Computed values

1. AgCu(100) slab (space group P4/nmm, #129), 4.3 Å film: DFT-PBEsol electronic density of states near the Fermi level (within about 0.2 eV) 0.258 states/eV per atom
2. Co2FeSi (space group Fm-3m), Pt substituting for Co, 1 in 16: AM05 electronic density of states near the Fermi level (within about 0.4 eV) 1.169 states/eV per atom, spin polarisation in the vicinity of the Fermi level -66.79 %, cell spin magnetic moment 40.32 μB, largest local magnetic moment (spin contribution) 2.670 μB